First-principles data

formula & symmetry & case & functional & density of states within about 0.2 eV of the Fermi level [states/eV per atom] \\
\hline
V3C2N & Immm & (001) plane strained biaxially by +1.5% & rVV10 & 0.664 \\